{"compound": "HCOOH adsorbed on Si0.5Ge0.5(100)-(2×1), with one H on each dimer atom", "system": "coverage 0.82 per nm², reacted: CH3O2 (with H from the surface, on Si)", "method": "RPBE-D3//r²SCAN+rVV10", "remark": "not checked against measurements; one random arrangement of the alloy; other products may be lower", "reactive adsorption energy from the gas (negative if exothermic) [eV]": -0.79}
{"compound": "a-Ga₂O₃", "system": "Ga atom (bonded to 4 O; 3.76 Å from the defect) at an O vacancy holding one H (charge +1; as H on metal; the missing O was bonded to 3 Ga; nearest metals Ga at 1.7 Å, Ga at 1.8 Å, Ga at 2.4 Å, Ga at 3.0 Å and Ga at 3.1 Å)", "method": "HSE06 on r²SCAN geometries", "remark": "such values missed their lab check; a learned potential made the glass; includes a lasting rearrangement of the glass", "quadrupole coupling C_Q of ⁷¹Ga [MHz]": 18.9}
{"compound": "clean amorphous HfO₂", "system": "aniline adsorbed, lateral cell area 1.19 nm², under 10 Pa of gas", "method": "transition-state theory on ωB97M-V//r²SCAN+rVV10", "remark": "not checked against measurements; one patch of a glass that a learned potential made", "log10 of the equilibrium fractional coverage by the intact molecule, ignoring reactions (250 °C)": 0.0}
{"compound": "a-In–Ga–Zn–O with cation ratio In:Ga:Zn = 3:1:2", "system": "O atom (bonded to 2 In and 2 Zn; 2.97 Å from the defect) at interstitial H (charge -1; as a hydroxyl; nearest metals Zn at 2.3 Å, Zn at 2.5 Å, In at 2.6 Å, In at 2.6 Å and In at 2.9 Å)", "method": "DFT (r2SCAN)", "remark": "not checked against measurements; a learned potential made the glass; it may ionize in a larger cell; metals trap two of the electrons, and in HSE06 such forms are almost never as stable as charge +1; without the cell's charged background, about 0.2 eV higher per unit of positive charge; with the core hole its sign may differ", "initial-state O 1s binding-energy shift (relative to its element's mean in the defect-free film) [eV]": -0.10, "initial-state O 1s binding-energy shift (relative to the same atom without the defect) [eV]": -0.07}
{"compound": "orthorhombic (Pca2_1) Hf₀.₅Zr₀.₅O₂(111) ferroelectric capacitor with Ru(0001) electrodes at zero bias", "system": "6 cation planes thick, ordered alloy, hcp Ru strained to fit the film, abrupt single-domain model, polarization counted from cubic fluorite, with Nb in place of all the outermost cations and 1/2 O added for each outermost cation at its top interface, polarized away from the top interface", "method": "PBEsol on r²SCAN+rVV10 geometries", "remark": "the same calculation in HSE06 missed its lab check", "electron barrier (interface that the polarization points away from) [eV]": 1.23, "electron barrier (interface that the polarization points toward) [eV]": 1.75, "hole barrier (interface that the polarization points away from) [eV]": 2.77, "hole barrier (interface that the polarization points toward) [eV]": 2.25}
{"compound": "gaseous OsO3F2⁻", "system": "doublet, anion of: difluorotrioxoosmium", "method": "ωB97X-D3(BJ)", "shortest Os-O distance (center to ligand) [Å]": 1.697, "longest Os-O distance (center to ligand) [Å]": 1.726, "Os-F distance (center to ligand) [Å]": 1.944, "F-Os-F angle [degrees]": 179, "smallest F-Os-O angle [degrees]": 89, "largest F-Os-O angle [degrees]": 90}
{"compound": "wurtzite CdS", "space_group": "No. 186", "system": "Al_{Cd} center, Δμ_i = 0 for all elements, relative to the elemental phases", "method": "rev-vdW-DF2 with HSE06 band edges", "remark": "not checked against measurements", "formation energy with Fermi level in mid gap [eV]": -1.62, "most stable charge with Fermi level in mid gap [e]": 1}
{"compound": "amorphous HfO₂ on single-layer WSe₂", "system": "W atom (bonded to 6 Se at 2.51 to 2.53 Å; 3.2 Å into the monolayer WSe2 from the interface) in a stack", "method": "HSE06 on HSE06+D3(BJ) geometries", "remark": "one small model of the interface", "intrinsic-atomic-orbital (IAO) charge of W (ground state) [e]": 0.32}
{"compound": "F-atom loss on electron ionization of gaseous GaFBr (products: GaBr⁺ + F + 2 e⁻)", "method": "B2GP-PLYP-D3(BJ)//ωB97X-D3(BJ)", "remark": "not checked against measurements", "thermochemical threshold energy at 0 K [eV]": 12.68}
{"compound": "GaN (wurtzite), B content 4.17% of cation sites", "system": "(0001) film, biaxial strain ε = 0%, one Ga₄₆B₂N₄₈ quasirandom cell, no domain walls", "method": "DFT (r2SCAN)", "remark": "not checked against measurements", "elastic constant C11 [GPa]": 371, "elastic constant C12 [GPa]": 134, "elastic constant C13 [GPa]": 97, "elastic constant C33 [GPa]": 409, "elastic constant C44 [GPa]": 101}
{"compound": "a-In–Ga–Zn–O with cation ratio In:Ga:Zn = 2:2:1", "system": "O atom (bonded to 1 Ga and 2 Zn; to 1 Ga and 3 Zn without the defect; 1.49 Å from the defect) at interstitial H (charge +1; as a hydroxyl; nearest metals Ga at 2.3 Å, Ga at 2.3 Å, Zn at 2.4 Å, Zn at 2.5 Å and In at 2.6 Å)", "method": "DFT (r2SCAN)", "remark": "not checked against measurements; a learned potential made the glass; includes a lasting rearrangement of the glass; without the cell's charged background, about 0.2 eV higher per unit of positive charge; with the core hole its sign may differ", "initial-state O 1s binding-energy shift (relative to its element's mean in the defect-free film) [eV]": -0.05, "initial-state O 1s binding-energy shift (relative to the same atom without the defect) [eV]": -0.03}
{"compound": "shorted capacitor of wurtzite Al0.67Sc0.33N (0001) on Ti-ended TiN(111) and under Ru(0001)", "system": "8 cation planes thick, ordered alloy with zigzag chains of the rarer cation, rock-salt TiN and hcp Ru strained to fit the film, abrupt single-domain model, polarized away from the top interface, planes counted from the interface that the polarization points away from", "method": "r²SCAN+rVV10", "remark": "not checked against measurements; the bottom electrode is strained by up to 5.6%", "out-of-plane polar cation-anion offset in cation plane 7 [Å]": 0.50, "out-of-plane polar cation-anion offset in cation plane 8 [Å]": 0.53}
{"compound": "cubic AuSc", "space_group": "No. 221", "system": "structure optimized with r2SCAN", "method": "LAK", "remark": "the lattice has imaginary phonons at 295 K in one or more functionals", "ballistic conductance per area (across the (001) plane) [×10¹⁵ S/m²]": 0.686, "ballistic conductance per area (across the (110) plane) [×10¹⁵ S/m²]": 0.796, "ballistic conductance per area (across the (111) plane) [×10¹⁵ S/m²]": 0.863}
{"compound": "HNEtMe adsorbed on Si(100)-(2×1), with one OH and one H on each dimer, and every OH on the same side of the row", "system": "not dissociated, surface concentration 0.85E14 cm-2", "method": "r²SCAN+rVV10", "net Bader charge on the adsorbate [e]": 0.10, "vacuum level shift on adsorption [eV]": -0.39}
{"compound": "polar orthorhombic (Pca21) ZrO2 with Ca on 3.12% of the cation sites and compensating vacancies on 1.56% of the O sites", "system": "(001) film at -3% biaxial strain, one quasi-random Zr31CaO63 cell, uniform polarization reversal through the tetragonal structure", "method": "HSE06 on r²SCAN+rVV10 geometries", "remark": "not checked against measurements", "switching barrier [meV per formula unit]": 33.8}
{"compound": "cyclo[C(CH₂CH₃)CCHCHCH]* → cyclo[C(CHCH₃)CCHCHCH]* + H* on Ru(10-15)", "method": "r²SCAN+rVV10//rev-vdW-DF2", "remark": "not checked against measurements", "reaction energy (each species adsorbed separately) [eV]": -0.35}
{"compound": "HF on unpassivated TiC(100)", "system": "not dissociated, surface concentration 0.82E14 cm-2", "method": "r²SCAN+rVV10", "remark": "at best metastable, as a reacted form is lower in r2SCAN+rVV10", "shortest bond from adsorbate F to surface Ti [Å]": 2.33, "largest change in F-H bond length on adsorption [Å]": 0.069}
{"compound": "non-crystalline Al₂O₃ with 7.2 surface OH groups per square nanometer", "system": "reaction MoCl5 → MoCl4* + Cl* at a full inhibitor layer of dichlorodimethylsilane (bound by SiMe2Cl2 + H* → SiC2H6Cl* + HCl; 3.6 per nm²), lateral cell area 1.11 nm², under 10 Pa of gas", "method": "transition-state theory on r²SCAN+rVV10", "remark": "not checked against measurements; a surface atom is drawn up, over an unknown barrier; an inhibitor lifts off the surface, over an unknown barrier; from a constrained structure, not a true saddle; includes a rearrangement of the surface; one patch of a glass that a learned potential made; other bonds change too; the slab has a lower form; the top may be a constrained point on the way into the layer; with estimated vibrations", "log10 of the prefactor of the reaction from the adsorbed state in s⁻¹ (400 °C)": 10.3, "log10 of the rate constant of the reaction from the adsorbed state in s⁻¹ (400 °C)": -16.2}
{"compound": "Ca-doped polar orthorhombic HfO₂ (Pca2₁) with Ca on 3.12% of cation sites and charge-compensating vacancies on 1.56% of O sites", "system": "epitaxially strained to the (111) plane of the polar phase at +1% biaxial strain, in its own lowest-energy orientation, single Hf₃₁CaO₆₃ SQS", "method": "r²SCAN+rVV10", "volume per cation site [Å³]": 33.67, "mean in-plane stress (positive if tensile) [GPa]": 3.7}
{"compound": "regular near-interface Si-Si bond in a nitrided-SiO₂/Si(001) stack", "system": "1.2 Å into the Si from interface 1, total charge +1, reaction: Si-H-Si → Si-Si + H on a nearby anion", "method": "HSE06 + transition-state theory with a kT/h prefactor", "remark": "one path at one site in one model; not checked against measurements", "log10 of the zero-point-corrected forward rate per second (at 125 °C)": -12.8, "log10 of the zero-point-corrected forward rate per second (at 400 °C)": -2.1, "log10 of the zero-point-corrected reverse rate per second (at 125 °C)": -6.4, "log10 of the zero-point-corrected reverse rate per second (at 400 °C)": 1.7}
{"compound": "loss of one H atom from adsorbed NHCHCHNH to the Al/Ni-terminated NiAl(110) surface, leaving NHCHCHN* and H*", "method": "harmonic transition-state theory on rev-vdW-DF2", "remark": "this method missed its lab check on barriers", "log10 of the forward rate constant in s⁻¹ (200 °C)": 5.6, "log10 of the forward rate constant in s⁻¹ (300 °C)": 7.1, "log10 of the forward rate constant in s⁻¹ (400 °C)": 8.2, "log10 of the backward rate constant in s⁻¹ (300 °C, per site at unit coverages)": 2.2, "log10 of the reaction probability per collision from the gas (300 °C)": 0.0}
{"compound": "GaN, layered hexagonal, buckling suppressed by constraint, cation-site dopants Ca (4.17%) and Hf (4.17%)", "system": "unstressed, disorder represented by a single Ga₄₄Ca₂Hf₂N₄₈ quasirandom cell", "method": "DFT (r2SCAN)", "remark": "the same calculation in HSE06 missed its lab check", "calculated band gap (counting any defect levels) [eV]": 1.77}
{"compound": "gas-phase ion-pair formation e⁻ + PHMe → PH⁻ + CH3⁺ + e⁻", "method": "r²SCAN-D4//ωB97X-D3(BJ)", "remark": "not checked against measurements", "thermochemical threshold energy at 0 K [eV]": 11.89}
{"compound": "clean C54-TiSi₂(001) surface", "system": "reaction MoCl5 → MoCl4* + Cl* at a full inhibitor layer of acetylacetone (enol) (bound by Hacac → C5H7O2* + H*; 2.6 per nm²), less one molecule per cell,, supercell area of 1.57 nm²", "method": "optB88-vdW//r²SCAN+rVV10", "remark": "not checked against measurements; other bonds change too; the inhibitors move aside, over an unknown barrier; the slab has a lower form", "reaction energy (from the separated reactants to the adsorbed products) [eV]": -5.76}